Computed values

When the (100) face of MgMo₂O₄ in Fd3̄m (a half layer of Mo₂O₄ termination above Mg, from the bulk band edges) is calculated with HSE06 hybrid DFT, the ionization potential (IP) is 5.7 eV. When the (100) face of cotunnite-type lead(II) bromide (Br termination above Br and Pb, from the bulk band edges) is calculated with r2SCAN+rVV10, the ionization potential (IP) is 7.4 eV. When the (001) face of ordered Mg₀.₂₅Hg₀.₇₅Se in I4̄2m (a half layer of Hg termination above 2 Se, from the bulk band edges) is calculated with r2SCAN+rVV10, the ionization potential (IP) is 5.6 eV. We ran HSE06 hybrid DFT on the (11-20) surface of Na6MnO4 in P63mc (ending in Na (out of NaO) over O (out of NaO) and Na, from the bulk band edges) and found that its ionization potential (IP) is 2.3 eV. When the (102̄) face of YP₅ (yttrium pentaphosphide) in P2₁/m (a half layer of P termination above YP₂, from the bulk band edges) is calculated with r2SCAN meta-GGA, the ionization potential (IP) is 5.7 eV. When the (010) face of Sm₂(CN₂)₃ in C2/m (Sm2(CN2)3 termination above Sm2(CN2)3, from the bulk band edges) is calculated with HSE06 hybrid DFT (remark: 4f levels left out), the ionization potential (IP) is 6.0 eV. When the (101) face of Pr₄N₂Te₃ in Pnma (2 Te termination above Te, from the bulk band edges) is calculated with HSE06 hybrid DFT (remark: 4f levels left out), the ionization potential (IP) is 4.5 eV. We ran HSE06 hybrid DFT on the (010) face of BaRuO₄ in P2₁/c (a half layer of O termination above O, BaRuO, O, O, BaRuO, O, 2 O and O, from the bulk band edges) and found that its ionization potential (IP) is 6.2 eV. We ran HSE06 hybrid DFT on the (111) face of Tm₂MgSe₄ in Fd3̄m (a half layer of Tm termination above Mg, from the bulk band edges) (remark: 4f levels left out) and found that its ionization potential (IP) is 5.5 eV. When the (101̄4) face of Sr₂NBr (strontium nitride bromide) in R3̄m (Sr termination above NBr, from the bulk band edges) is calculated with HSE06 hybrid DFT, the ionization potential (IP) is 3.7 eV. We ran r2SCAN meta-GGA on the (0001) surface of TlScMo2O8 in P-3m1 (ending in half a plane of Tl over O, from the bulk band edges) and found that its ionization potential (IP) is 7.5 eV. When the (001) surface of SrTaF7 in P21/m (ending in half a plane of F over half a plane of F and TaF2, from the bulk band edges) is calculated with r2SCAN meta-GGA, the ionization potential (IP) is 10.2 eV. We ran HSE06 hybrid DFT on the (110) surface of Tl2MnF5·H2O in Cmcm (ending in half a plane of Tl over O, from the bulk band edges) and found that its ionization potential (IP) is 6.8 eV. When the (111̄) face of Be₂Si₂As₃P in C2 (BeAs termination above SiAs, from the bulk band edges) is calculated with HSE06 hybrid DFT, the ionization potential (IP) is 5.6 eV. When the (001) surface of Ba2Mg2P3 in C2/m (ending in P over Mg and Ba, from the bulk band edges) is calculated with r2SCAN+rVV10, the ionization potential (IP) is 4.5 eV. When the (210) surface of CaScO(BO3) in Pnma (ending in 3 O over OB, from the bulk band edges) is calculated with HSE06 hybrid DFT, the ionization potential (IP) is 6.8 eV.